* AlCl4 on Al/Ir-terminated IrAl(110): RPBE//rev-vdW-DF2 (remark: the same calculation in rev-vdW-DF2 missed its lab check) formation energy (against Al(s), HCl(g) and H2(g)) -4.08 eV